Task: estimate the HSE06 result for Al4SnSiTe2 in I-4.
Answer: enthalpy of formation -0.20 eV/atom

Q: What does r2SCAN+D3(BJ) give for Cu4As(110) surface in I4/m (4.1 Å thick)?
A: The density of states within about 0.2 eV of the Fermi energy is 0.539 states/eV per atom.

Q: What does SevenNet-0+D3(BJ) (machine-learned potential) give for LaFI2 in P6_3/mmc?
A: The Hill shear modulus is 9.18 GPa, the polycrystalline Young's modulus (Hill) is 23.92 GPa, the C11 is 54.44 GPa, the C12 is 28.51 GPa, the C13 is 6.50 GPa and the C33 is 21.27 GPa.

Q: What does HSE12s give for a sheet of NbMo3S8 in Cm (2 layers)?
A: The density of states within about 0.2 eV of the Fermi energy is 0.219 states/eV per atom.